Simulation summary

Task: estimate the r²SCAN result for tetragonal BaPbIrGe₂ (barium lead iridium germanide) [No. 107].
Answer: atomic volume 23.8 Å3/atom

Q: What does r2SCAN+D3(BJ) give for orthorhombic Hf₄Pt₄BiSb₃ (hafnium platinum bismuth antimonide) [No. 42]?
A: The formation energy from the elements is -0.68 eV per atom.

Task: estimate the HSE result for monoclinic Hf-Mn-Au compound HfMnAu₆ [No. 12] (under uniaxial strain of +3.6% in the [010] direction, other dimensions fixed).
Answer: DOS within ~0.2 eV of E_F 0.285 states/eV per atom, spin polarization near E_F 1.84 %, highest spin moment of any atom 4.647 Bohr magnetons, elastic strain energy 11.36 meV/atom and uniaxial stress (tension positive) 5.504 GPa

Q: What does PET-OMAD-S (machine-learned potential) give for cubic Cu₃PS₄ [No. 215]?
A: The bulk modulus B is 94 GPa.